First-principles data

Calculations on ordered Mg0.5Zn1.5Pt in P6/mmm, No. 191 with HISS yield a bulk modulus K of 126 GPa.
With PBEsol, we obtain for HfIrAu2 in P4/mmm, No. 123 a bulk modulus K of 216 GPa.
Calculations on FeRuRhGe in F-43m, No. 216 with HSE06 yield a bulk modulus K of 238 GPa.
With r2SCAN, we obtain for Sr2CaFe3Si6 in C2/m, No. 12 a bulk modulus K of 96 GPa.
Calculations on AgCuZnSiTe4 in I-4, No. 82 with PET-OMat-S (machine-learned potential) yield a bulk modulus K of 44 GPa.
Calculations on CsLiTeBr4Cl2 in C2, No. 5 with PET-OMAD-S (machine-learned potential) yield a bulk modulus K of 12 GPa.
Calculations on PdAl2 in Fm-3m, No. 225 with PBEsol yield a bulk modulus K of 119 GPa.
With PBEsol, we obtain for IrPtGe4 in P4/mmm, No. 123 a bulk modulus K of 148 GPa.
With LDA, we obtain for PbP2Te4 in R-3m, No. 166 a bulk modulus K of 55 GPa.
Calculations on LaAuOS in Cmme, No. 67 with PBEsol yield a bulk modulus K of 85 GPa.
With LDA, we obtain for La2Ge2Se in R-3m, No. 166 a bulk modulus K of 75 GPa.
Calculations on Rb6OTe2 in Fm-3m, No. 225 with MACE-MPA-0 (machine-learned potential) yield a bulk modulus K of 11 GPa.